Calculated properties

Compound, Symmetry, Method, Formation energy [eV per atom]
LiGe, "P-6m2, #187", DFT-r2SCAN, -0.1
BaZnOS, "Cmcm, #63", r2SCAN+rVV10, -2.1
HgTaS2, "P63/mmc, #194", rev-vdW-DF2, -0.8
CaSn4, "Cmmm, #65", DFT-r2SCAN, -0.2
Y3GaN, Pm-3m, DFT-r2SCAN, -1.1
BaMgBi2, I4/mmm, DFT (LDA), -0.7
LuBN2, "R-3m, #166", DFT-PBE, -1.3
SnBi, "Fm-3m, #225", r2SCAN+rVV10, 0.1